Computed values

We ran r²SCAN+rVV10//rev-vdW-DF2 on HCN* → CN* + H* on Al/Cu-terminated η2-CuAl(001) (axes b < c < a) (remark: the same calculation in rev-vdW-DF2 missed its lab check) and found that its barrier height from the adsorbed reactant to the transition state is 0.67 eV and its E_a,app (from the gas-phase reactant) is -0.68 eV.
We ran r²SCAN+rVV10 on tetragonal P42/nmc HfO2 with Si and Ce substituting 3.12% and 3.12% of the cations, respectively (unstressed, disorder represented by a single Hf30SiCeO64 quasirandom cell) (remark: the tetragonal cell is distorted, and is tetragonal only on average) and found that its mean Born charge of silicon is 3.83 e, its mean Born charge of hafnium is 5.22 e, its mean Born charge of cerium is 5.29 e and its mean Born charge of oxygen is -2.59 e.
We ran optB88-vdW//rev-vdW-DF2 on the reaction AlH2(acac)* → AlH(acac)* + H* on Pt(111) (acac: acetylacetonate) (remark: the same calculation in rev-vdW-DF2 missed its lab check; the saddle is mainly another motion than the bond's breaking) and found that its barrier height from the adsorbed reactant to the transition state is 0.09 eV and its E_a,app (from the gas-phase reactant) is -0.25 eV.
When one P atom on free-standing monolayer 1H-WSe2 with two Se vacancies, one in each face and as close as they can be is calculated with rev-vdW-DF2 on r²SCAN+rVV10 geometries (remark: r2SCAN+rVV10 missed the one such barrier measured; bonds of the sheet break open; partly strain, at r2SCAN+rVV10's lattice constant), the energy of the penetration transition state with respect to the isolated atom is -3.26 eV and the ΔE_TS (permeation, pristine-sheet adatom reference) is -2.68 eV.
We ran HSE06 on r²SCAN+rVV10 geometries on wurtzite ZnO doped with 8.33% Ca on the cation sites ((0001) film with ε_xx = ε_yy = +3% in the film plane, one Zn44Ca4O48 SQS supercell, all dipoles reversed together via the layered hexagonal structure) (remark: not checked against measurements) and found that its polarization switching barrier is 128.5 meV per formula unit.
When the etch step (*N)2(*NH)Si(OH) + HF(g) + NH3(g) → (*N)2SiF(OH)···*NH2 + NH3(g) (HF adding across the Si-N back bond (to *NH), with NH3 as the proton's relay) on OH/NH-terminated β-Si3N4(0001) (6.0 OH/nm², 6.0 NH/nm²) (1.50 nm² slab model) is calculated with transition-state theory on r²SCAN+rVV10 (remark: this method missed its lab check on barriers; a higher saddle may lie on the way; a lower path may exist; a proton is already shared or passed in the adsorbed state; the products lie above the transition state; the saddle covers only a later part of the step; the surface is metastable, as it has a lower form), the log10 of the rate constant in s⁻¹ for reaction from the adsorbed state at 25 °C is -14.8, the log10 of the rate constant in s⁻¹ for reaction from the adsorbed state at 250 °C is -2.8 and the log10 of the rate constant in s⁻¹ for reaction from the adsorbed state at 600 °C is 3.6.
We ran rev-vdW-DF2//r²SCAN+rVV10 on Si(OEt)4 adsorbed on hydroxylated bixbyite In2O3(111), with 3.4 bridging OH per nm² (coverage 0.56 per nm², intact) (remark: not checked against measurements) and found that its E_slab+ads − E_slab − E_ads,free is -1.40 eV.
When a pair made of a vacant N site and an In dopant on a Ga site in wurtzite GaN in P63mc, hexagonal (charge 0, spin 1/2, about Cs symmetry, nucleus: In with 3 N at 2.15 to 2.20 Å, part of the defect, 2.86 Å from the atom with the most spin) is calculated with HSE06 (remark: the isotropic part lacks core polarization), the ¹¹⁵In hyperfine A-tensor eigenvalue with the smallest absolute value is 6.64 MHz, the A(¹¹⁵In) principal value (second largest in magnitude) is 17.5 MHz and the principal ¹¹⁵In hyperfine coupling constant of largest magnitude is 138 MHz.
We ran rev-vdW-DF2 on the WSi2N4/WSi2N4 bilayer at 0° twist in AbBcBbA BcCaCcB registry (4 GPa out-of-plane compression, bottom-to-top site notation, anions capitalized) (remark: not checked against measurements) and found that its vertical distance between the nearest atomic planes of adjacent layers is 2.724 Å, its electrostatic potential step Δφ across the slab (vacuum above minus below) is 263.0 mV, its rigid-layer shear (C) mode frequency is 21.9 cm^-1, its wavenumber of the rigid-layer breathing mode is 42.4 cm^-1 and its avg. ESP at upper-layer atoms minus avg. ESP at lower-layer atoms is 256.3 mV.
When a Zn atom (neighbours O at 2.04, 2.06, 2.09, 2.16 and 2.19 Å; nearest metal Ga at 2.93 Å; 5.68 Å from the defect) at an O vacancy holding one H (charge 0; as H on metal; the missing O was bonded to 2 Ga and 1 Zn; nearest metals Ga at 1.8 Å, Ga at 2.0 Å, Zn at 2.4 Å, Ga at 3.6 Å and Ga at 3.6 Å) in non-crystalline Ga-Zn oxide of metal composition Ga:Zn = 2:1 is calculated with r2SCAN (remark: not checked against measurements; a learned potential made the glass; it may ionize in a larger cell; the isotropic part lacks core polarization; this form is never the stable one in HSE06), the isotropic HFCC of ⁶⁷Zn is 40.5 MHz, the smallest-magnitude principal component of the zinc-67 hyperfine interaction is 39.5 MHz, the intermediate-magnitude ⁶⁷Zn A-tensor principal component is 40.0 MHz and the ⁶⁷Zn hyperfine coupling A_zz (largest-magnitude principal value) is 42.1 MHz.
We ran HSE06 on Cu on In's site in zinc-blende InP in F-43m (remark: this method missed its lab check) and found that its maximum stable charge state, q_max is 0.00 e and its minimum stable charge q_min is -2 e.
When aqueous-phase Y–O bond scission by HF + H3O⁺ in the Y2O3 model cluster Y(OH)F(H2O)-OY(OH)2(H2O) (3 more waters included explicitly, 1 mol dm⁻³ etchant with its components already associated, metal first takes up the new ligand) is calculated with PBE0-D3(BJ)/SMD//B3LYP-D4 (remark: this method missed its lab check; the change with temperature is unreliable; the metal has fewer neighbors than in many solids, so may react far more easily than its film; the metal may hold too few waters; ωB97M-V's barriers on metals are below measured ones; forms with a further bridge, which can be much lower, were left out), the log₁₀(k_TST/s⁻¹) per bond (80 °C, [preassociated etchant] = 1 M) is 7.5.